Calculations on the (0 0 1) surface plane of Ta₂VRe₂ (Cmcm, No. 63) with r²SCAN yield a γ_surf of 3.23 J m-2.

Calculations on the (101̄0) surface plane of ZrPt₃ (P6₃/mmc, No. 194) with r2SCAN+rVV10 yield a γ_surf of 2.35 J m-2.

With r²SCAN, we obtain for the (111) surface of Au3Ge2Si3P6 (I-43m) (remark: may be polar) a γ_surf of 0.95 J m-2.

With r²SCAN, we obtain for the (112̄3) surface plane of LiGa₂ (P6₂22, No. 180) a γ_surf of 0.51 J m-2.

With GGA-PBEsol, we obtain for the (101̄1) surface plane of Nb₂SnB (P6₃/mmc, No. 194) a γ_surf of 2.21 J m-2.

With r²SCAN, we obtain for the (0001) surface plane of BiSbTe₄ (P3m1, No. 156) a γ_surf of 0.04 J m-2.

With r2SCAN+rVV10, we obtain for the (1 3 1) surface plane of ordered Mg₀.₅Hg₀.₅Sb₂ (F222, No. 22) (remark: perhaps lowered by a distortion) a γ_surf of 0.43 J m-2.

Calculations on the (0 1 1) surface plane of Be₂Mn₂Al₃Rh₅Se₁₆ (P2/m, No. 10) with r²SCAN yield a γ_surf of 0.83 J m-2.